DFT results

Crystal, Case, Theory, Remark, max. recoil KE of any Cl slab atom [eV]
"GaN(0001), with three Cl for every four top Ga atoms", "one impact of a neutral 25 eV Xe atom, incident along the normal, on a line that passes 1.42 Å from Cl 1.8 Å above the top and 0.16 Å from Ga 0.1 Å below the top, slab at 0 K", r2SCAN molecular dynamics, "one trajectory, not a mean", 4.32